Simulation summary

With binary-encounter-Bethe (BEB) theory on Hartree-Fock orbitals with an ωB97M-V threshold, we obtain for gaseous Ti(NMe2) (name: (dimethylamido)titanium) (remark: not checked against measurements; Hartree-Fock's electronic state may differ from DFT's; a ground state's spin is unsure) an ionization rate constant K_iz for Maxwellian electrons at T_e = 2 eV of 2.1e-15 m³/s, an ionization rate constant K_iz for Maxwellian electrons at T_e = 3 eV of 8.6e-15 m³/s, an ionization rate constant K_iz for Maxwellian electrons at T_e = 5 eV of 3.3e-14 m³/s and an ionization rate constant K_iz for Maxwellian electrons at T_e = 10 eV of 1.2e-13 m³/s.
With binary-encounter-Bethe (BEB) theory on Hartree-Fock orbitals with an ωB97M-V threshold, we obtain for gaseous RhH2F (name: fluorodihydridorhodium) (remark: not checked against measurements; Hartree-Fock's electronic state may differ from DFT's; a species has a lower, rearranged form) an ionization rate constant K_iz for Maxwellian electrons at T_e = 2 eV of 1.1e-16 m³/s, an ionization rate constant K_iz for Maxwellian electrons at T_e = 3 eV of 1e-15 m³/s, an ionization rate constant K_iz for Maxwellian electrons at T_e = 5 eV of 7.5e-15 m³/s and an ionization rate constant K_iz for Maxwellian electrons at T_e = 10 eV of 4.3e-14 m³/s.
Calculations on gaseous Hf(NCO)4 (name: tetrakis(isocyanato)hafnium) with binary-encounter-Bethe (BEB) theory on Hartree-Fock orbitals with an ωB97M-V threshold (remark: not checked against measurements; Hartree-Fock's electronic state may differ from DFT's) yield an ionization rate constant K_iz for Maxwellian electrons at T_e = 2 eV of 1.9e-16 m³/s, an ionization rate constant K_iz for Maxwellian electrons at T_e = 3 eV of 1.9e-15 m³/s, an ionization rate constant K_iz for Maxwellian electrons at T_e = 5 eV of 1.6e-14 m³/s and an ionization rate constant K_iz for Maxwellian electrons at T_e = 10 eV of 9.8e-14 m³/s.
With binary-encounter-Bethe (BEB) theory on Hartree-Fock orbitals with an ωB97M-V threshold, we obtain for gaseous LaCl3(AsH3) (name: (arsine)trichlorolanthanum) (remark: not checked against measurements; Hartree-Fock's electronic state may differ from DFT's) an ionization rate constant K_iz for Maxwellian electrons at T_e = 2 eV of 3.9e-16 m³/s, an ionization rate constant K_iz for Maxwellian electrons at T_e = 3 eV of 3.8e-15 m³/s, an ionization rate constant K_iz for Maxwellian electrons at T_e = 5 eV of 2.7e-14 m³/s and an ionization rate constant K_iz for Maxwellian electrons at T_e = 10 eV of 1.4e-13 m³/s.
Calculations on gaseous IF4 (name: iodine tetrafluoride) with binary-encounter-Bethe (BEB) theory on Hartree-Fock orbitals with an ωB97M-V threshold (remark: not checked against measurements) yield an ionization rate constant K_iz for Maxwellian electrons at T_e = 2 eV of 2.4e-17 m³/s, an ionization rate constant K_iz for Maxwellian electrons at T_e = 3 eV of 3.2e-16 m³/s, an ionization rate constant K_iz for Maxwellian electrons at T_e = 5 eV of 3.4e-15 m³/s and an ionization rate constant K_iz for Maxwellian electrons at T_e = 10 eV of 2.8e-14 m³/s.
Calculations on gaseous SbCl4 (name: antimony tetrachloride) with binary-encounter-Bethe (BEB) theory on Hartree-Fock orbitals with an ωB97M-V threshold (remark: not checked against measurements) yield an ionization rate constant K_iz for Maxwellian electrons at T_e = 2 eV of 2.5e-16 m³/s, an ionization rate constant K_iz for Maxwellian electrons at T_e = 3 eV of 2.4e-15 m³/s, an ionization rate constant K_iz for Maxwellian electrons at T_e = 5 eV of 1.8e-14 m³/s and an ionization rate constant K_iz for Maxwellian electrons at T_e = 10 eV of 1e-13 m³/s.
With binary-encounter-Bethe (BEB) theory on Hartree-Fock orbitals with an ωB97M-V threshold, we obtain for gaseous Cu(acac)(CNMe) (name: (acetylacetonato)(methyl isocyanide)copper) (remark: not checked against measurements; its ionization threshold is unsure; Hartree-Fock's electronic state may differ from DFT's) an ionization rate constant K_iz for Maxwellian electrons at T_e = 2 eV of 7.8e-16 m³/s, an ionization rate constant K_iz for Maxwellian electrons at T_e = 3 eV of 4.7e-15 m³/s, an ionization rate constant K_iz for Maxwellian electrons at T_e = 5 eV of 2.6e-14 m³/s and an ionization rate constant K_iz for Maxwellian electrons at T_e = 10 eV of 1.4e-13 m³/s.
With binary-encounter-Bethe (BEB) theory on Hartree-Fock orbitals with an ωB97M-V threshold, we obtain for gaseous AlCl2(OCH2CF3) (name: dichloro(2,2,2-trifluoroethoxo)aluminium) (remark: not checked against measurements) an ionization rate constant K_iz for Maxwellian electrons at T_e = 2 eV of 1.5e-16 m³/s, an ionization rate constant K_iz for Maxwellian electrons at T_e = 3 eV of 1.7e-15 m³/s, an ionization rate constant K_iz for Maxwellian electrons at T_e = 5 eV of 1.4e-14 m³/s and an ionization rate constant K_iz for Maxwellian electrons at T_e = 10 eV of 8.5e-14 m³/s.
Calculations on gaseous V(OH) (name: hydroxovanadium) with binary-encounter-Bethe (BEB) theory on Hartree-Fock orbitals with an ωB97M-V threshold (remark: not checked against measurements; Hartree-Fock's electronic state may differ from DFT's) yield an ionization rate constant K_iz for Maxwellian electrons at T_e = 2 eV of 8.7e-16 m³/s, an ionization rate constant K_iz for Maxwellian electrons at T_e = 3 eV of 3.9e-15 m³/s, an ionization rate constant K_iz for Maxwellian electrons at T_e = 5 eV of 1.5e-14 m³/s and an ionization rate constant K_iz for Maxwellian electrons at T_e = 10 eV of 5.5e-14 m³/s.
With binary-encounter-Bethe (BEB) theory on Hartree-Fock orbitals with an ωB97M-V threshold, we obtain for gaseous CoCl(CO)3 (name: tricarbonylchlorocobalt) (remark: not checked against measurements; Hartree-Fock's electronic state may differ from DFT's; a ground state's spin is unsure) an ionization rate constant K_iz for Maxwellian electrons at T_e = 2 eV of 2.3e-16 m³/s, an ionization rate constant K_iz for Maxwellian electrons at T_e = 3 eV of 1.9e-15 m³/s, an ionization rate constant K_iz for Maxwellian electrons at T_e = 5 eV of 1.3e-14 m³/s and an ionization rate constant K_iz for Maxwellian electrons at T_e = 10 eV of 7.2e-14 m³/s.
With binary-encounter-Bethe (BEB) theory on Hartree-Fock orbitals with an ωB97M-V threshold, we obtain for gaseous Ge(OH) (name: hydroxogermanium) (remark: not checked against measurements) an ionization rate constant K_iz for Maxwellian electrons at T_e = 2 eV of 7.3e-16 m³/s, an ionization rate constant K_iz for Maxwellian electrons at T_e = 3 eV of 3.4e-15 m³/s, an ionization rate constant K_iz for Maxwellian electrons at T_e = 5 eV of 1.4e-14 m³/s and an ionization rate constant K_iz for Maxwellian electrons at T_e = 10 eV of 5.2e-14 m³/s.
Calculations on gaseous SeH(SMe) (name: hydrido(methanethiolato)selenium) with binary-encounter-Bethe (BEB) theory on Hartree-Fock orbitals with an ωB97M-V threshold (remark: not checked against measurements) yield an ionization rate constant K_iz for Maxwellian electrons at T_e = 2 eV of 5.1e-16 m³/s, an ionization rate constant K_iz for Maxwellian electrons at T_e = 3 eV of 3.5e-15 m³/s, an ionization rate constant K_iz for Maxwellian electrons at T_e = 5 eV of 2e-14 m³/s and an ionization rate constant K_iz for Maxwellian electrons at T_e = 10 eV of 9.1e-14 m³/s.